formula	space group	case	theory	remark	result
YIr₃B₂ (yttrium iridium boride)	#191	r2SCAN structure	DFT-HSE06	-	ρ₀λ product along a (constant mean free path approximation) 25.9 ×10⁻¹⁶ Ω m²; product of bulk resistivity and electron mean free path for current along c, with constant mean free path 12.2 ×10⁻¹⁶ Ω m²; constant-mean-free-path ρλ (harmonic mean over the three principal axes) 18.8 ×10⁻¹⁶ Ω m²
Lu₃Ni₂Ge₃ (lutetium nickel germanide)	#63	r2SCAN structure, axes a < b < c	LAK	-	ρ₀λ product along a (constant mean free path approximation) 21.6 ×10⁻¹⁶ Ω m²; resistivity–mean free path product for transport along b, constant-λ approximation 30.8 ×10⁻¹⁶ Ω m²; product of bulk resistivity and electron mean free path for current along c, with constant mean free path 42.8 ×10⁻¹⁶ Ω m²; constant-mean-free-path ρλ (harmonic mean over the three principal axes) 29.4 ×10⁻¹⁶ Ω m²
413 MAX phase AlTi₄N₃	-	r2SCAN structure	DFT-PBEsol	-	ρ₀λ product along a (constant mean free path approximation) 57.1 ×10⁻¹⁶ Ω m²; product of bulk resistivity and electron mean free path for current along c, with constant mean free path 54.1 ×10⁻¹⁶ Ω m²; constant-mean-free-path ρλ (harmonic mean over the three principal axes) 56.1 ×10⁻¹⁶ Ω m²
Al₅Mo intermetallic	#167	r2SCAN structure	DFT-PBEsol	-	ρ₀λ product along a (constant mean free path approximation) 22.3 ×10⁻¹⁶ Ω m²; product of bulk resistivity and electron mean free path for current along c, with constant mean free path 19.8 ×10⁻¹⁶ Ω m²; constant-mean-free-path ρλ (harmonic mean over the three principal axes) 21.4 ×10⁻¹⁶ Ω m²
Hf₅GaSn₃ intermetallic	#193	r2SCAN structure	LAK	-	ρ₀λ product along a (constant mean free path approximation) 28.4 ×10⁻¹⁶ Ω m²; product of bulk resistivity and electron mean free path for current along c, with constant mean free path 12.7 ×10⁻¹⁶ Ω m²; constant-mean-free-path ρλ (harmonic mean over the three principal axes) 20.1 ×10⁻¹⁶ Ω m²
LaNiZn intermetallic	#189	r2SCAN structure	DFT-r2SCAN	-	ρ₀λ product along a (constant mean free path approximation) 19.5 ×10⁻¹⁶ Ω m²; product of bulk resistivity and electron mean free path for current along c, with constant mean free path 10.2 ×10⁻¹⁶ Ω m²; constant-mean-free-path ρλ (harmonic mean over the three principal axes) 15.0 ×10⁻¹⁶ Ω m²
NaZnSb (sodium zinc antimonide)	#129	r2SCAN structure	LAK	its Fermi surface is small, so slight doping could change this greatly; it has a gap, or nearly one, in some functional, so may be no metal	ρ₀λ product along a (constant mean free path approximation) 132 ×10⁻¹⁶ Ω m²; product of bulk resistivity and electron mean free path for current along c, with constant mean free path 831 ×10⁻¹⁶ Ω m²; constant-mean-free-path ρλ (harmonic mean over the three principal axes) 184 ×10⁻¹⁶ Ω m²
B2 ZrRu	-	r2SCAN structure	DFT-HSE06	-	resistivity–mean free path product, constant-λ approximation 19.5 ×10⁻¹⁶ Ω m²
BaNb7O9	P4/mmm	r2SCAN structure	LAK	-	ρ₀λ product along a (constant mean free path approximation) 21.2 ×10⁻¹⁶ Ω m²; product of bulk resistivity and electron mean free path for current along c, with constant mean free path 102 ×10⁻¹⁶ Ω m²; constant-mean-free-path ρλ (harmonic mean over the three principal axes) 28.8 ×10⁻¹⁶ Ω m²
B2 SrCd	-	r2SCAN structure	LAK	-	resistivity–mean free path product, constant-λ approximation 13.6 ×10⁻¹⁶ Ω m²
KGa	Pnma	r2SCAN structure, axes b < c < a	DFT-PBEsol	-	ρ₀λ product along a (constant mean free path approximation) 255 ×10⁻¹⁶ Ω m²; resistivity–mean free path product for transport along b, constant-λ approximation 19.4 ×10⁻¹⁶ Ω m²; product of bulk resistivity and electron mean free path for current along c, with constant mean free path 239 ×10⁻¹⁶ Ω m²; constant-mean-free-path ρλ (harmonic mean over the three principal axes) 50.2 ×10⁻¹⁶ Ω m²
La3Ga4Cl	I4/mcm	r2SCAN structure	r2SCAN+SOC	-	ρ₀λ product along a (constant mean free path approximation) 39.7 ×10⁻¹⁶ Ω m²; product of bulk resistivity and electron mean free path for current along c, with constant mean free path 28.3 ×10⁻¹⁶ Ω m²; constant-mean-free-path ρλ (harmonic mean over the three principal axes) 35.0 ×10⁻¹⁶ Ω m²
NaSn₅ intermetallic	#113	r2SCAN structure	LAK	-	ρ₀λ product along a (constant mean free path approximation) 21.9 ×10⁻¹⁶ Ω m²; product of bulk resistivity and electron mean free path for current along c, with constant mean free path 582 ×10⁻¹⁶ Ω m²; constant-mean-free-path ρλ (harmonic mean over the three principal axes) 32.3 ×10⁻¹⁶ Ω m²
CaPtIn	Pnma	r2SCAN structure, axes b < a < c	DFT-r2SCAN	-	ρ₀λ product along a (constant mean free path approximation) 19.3 ×10⁻¹⁶ Ω m²; resistivity–mean free path product for transport along b, constant-λ approximation 11.7 ×10⁻¹⁶ Ω m²; product of bulk resistivity and electron mean free path for current along c, with constant mean free path 23.9 ×10⁻¹⁶ Ω m²; constant-mean-free-path ρλ (harmonic mean over the three principal axes) 16.8 ×10⁻¹⁶ Ω m²
KRh2As2	I4/mmm	r2SCAN structure	DFT-PBEsol	-	ρ₀λ product along a (constant mean free path approximation) 17.6 ×10⁻¹⁶ Ω m²; product of bulk resistivity and electron mean free path for current along c, with constant mean free path 104 ×10⁻¹⁶ Ω m²; constant-mean-free-path ρλ (harmonic mean over the three principal axes) 24.3 ×10⁻¹⁶ Ω m²
Ta2AlC MAX phase	P63/mmc	r2SCAN structure	LAK	-	ρ₀λ product along a (constant mean free path approximation) 10.5 ×10⁻¹⁶ Ω m²; product of bulk resistivity and electron mean free path for current along c, with constant mean free path 48.5 ×10⁻¹⁶ Ω m²; constant-mean-free-path ρλ (harmonic mean over the three principal axes) 14.2 ×10⁻¹⁶ Ω m²
HfTe₃ (hafnium telluride)	#11	r2SCAN structure, axes b < a < c	DFT-PBEsol	without dispersion, so weakly bound layers or chains may lie too far apart	constant-mean-free-path ρλ (harmonic mean over the three principal axes) 31.0 ×10⁻¹⁶ Ω m²
LaCo₂B₂ (lanthanum cobalt boride)	#139	r2SCAN structure	LAK	-	ρ₀λ product along a (constant mean free path approximation) 16.7 ×10⁻¹⁶ Ω m²; product of bulk resistivity and electron mean free path for current along c, with constant mean free path 12.5 ×10⁻¹⁶ Ω m²; constant-mean-free-path ρλ (harmonic mean over the three principal axes) 15.0 ×10⁻¹⁶ Ω m²
NiPdTe (nickel palladium telluride)	#62	r2SCAN structure, axes b < c < a	DFT-HSE06	-	ρ₀λ product along a (constant mean free path approximation) 22.5 ×10⁻¹⁶ Ω m²; resistivity–mean free path product for transport along b, constant-λ approximation 11.8 ×10⁻¹⁶ Ω m²; product of bulk resistivity and electron mean free path for current along c, with constant mean free path 19.7 ×10⁻¹⁶ Ω m²; constant-mean-free-path ρλ (harmonic mean over the three principal axes) 16.7 ×10⁻¹⁶ Ω m²
La₃Pd₄Zn₄ intermetallic	#71	r2SCAN structure, axes a < b < c	r2SCAN+SOC	-	ρ₀λ product along a (constant mean free path approximation) 13.0 ×10⁻¹⁶ Ω m²; resistivity–mean free path product for transport along b, constant-λ approximation 19.8 ×10⁻¹⁶ Ω m²; product of bulk resistivity and electron mean free path for current along c, with constant mean free path 26.2 ×10⁻¹⁶ Ω m²; constant-mean-free-path ρλ (harmonic mean over the three principal axes) 18.1 ×10⁻¹⁶ Ω m²
L12 NbZn3	Pm-3m	-	LAK	not checked against measurements	resistivity–mean free path product, constant-λ approximation 15.1 ×10⁻¹⁶ Ω m²
3R-Ta2CS2	R-3m	r2SCAN structure	DFT-PBEsol	without dispersion, so weakly bound layers or chains may lie too far apart	ρ₀λ product along a (constant mean free path approximation) 14.0 ×10⁻¹⁶ Ω m²; product of bulk resistivity and electron mean free path for current along c, with constant mean free path 223 ×10⁻¹⁶ Ω m²; constant-mean-free-path ρλ (harmonic mean over the three principal axes) 20.3 ×10⁻¹⁶ Ω m²
MgNiGe	Pnma	r2SCAN structure, axes b < a < c	DFT-r2SCAN	-	ρ₀λ product along a (constant mean free path approximation) 21.4 ×10⁻¹⁶ Ω m²; resistivity–mean free path product for transport along b, constant-λ approximation 9.89 ×10⁻¹⁶ Ω m²; product of bulk resistivity and electron mean free path for current along c, with constant mean free path 15.1 ×10⁻¹⁶ Ω m²; constant-mean-free-path ρλ (harmonic mean over the three principal axes) 14.0 ×10⁻¹⁶ Ω m²
B13C2	R-3m	r2SCAN structure	LAK	-	ρ₀λ product along a (constant mean free path approximation) 23.1 ×10⁻¹⁶ Ω m²; product of bulk resistivity and electron mean free path for current along c, with constant mean free path 12.8 ×10⁻¹⁶ Ω m²; constant-mean-free-path ρλ (harmonic mean over the three principal axes) 18.2 ×10⁻¹⁶ Ω m²